LaSc3O6 [Imm2] (-0.5% biaxial strain in the (010) plane) was studied in SevenNet-0+D3(BJ) (machine-learned potential), where its energy relative to the unstrained cell equals 0.625 meV/atom and its mean in-plane stress, positive in tension equals -1.607 GPa. Within DFT-HSE06, GaAl4P2As3 [R3m] (applied [11-20]–[0001] shear of +1.8%) is found to have a computed band gap of 1.89 eV. RbReO3Cl [P21/m] was studied in DFT-HSE06 (remark: doubtful), where its computed band gap equals 0.87 eV. Within HSE06+D3, C2H6N4Se2 [P21/c] is found to have a mean distance from the Se site to its first shell of neighbours of 1.842 Å. CdIn2SiO6 [R3] (R3 ordering, 65% unlike pairs) was studied in DFT-HSE06, where its density equals 7.036 g/cm³ and its mean distance to the nearest neighbour equals 1.910 Å. Within DFT (LDA), TlAgMnSnBr6 [R3] is found to have a largest spin moment on one atom of 4.144 μB. Within DFT-PBEsol, Ti4Si3Ge [P2/m] (under uniaxial strain of +4.5% in the [100] direction) is found to have a volume of 14.9 Å³ per atom. SrLi2Au2Al2 [R-3m] was studied in DFT-r2SCAN, where its formation energy equals -0.49 eV per atom.